DFT results

| Formula | System | Method | Remark | eQV_zz/h at the ¹⁷O nucleus [MHz] | Voronoi spin population of the atom [electrons] |
|---|---|---|---|---|---|
| m-HfO₂ | Taᵢ, charge -2, spin 1/2, about C1 symmetry, nucleus: O with 4 Hf at 2.16 to 2.25 Å, 3.06 Å from the atom with the most spin | r2SCAN on HSE06 geometries | this charge is never the stable one | -0.65 | 0.090 |
| α-quartz SiO₂ | Nb_Si, charge -1, spin 1, about C2 symmetry, nucleus: O with 1 Si at 1.58 Å and 1 Nb at 2.02 Å, 2.02 Å from the atom with the most spin, mean of 2 alike | r2SCAN on HSE06 geometries | - | -2.65 | 0.109 |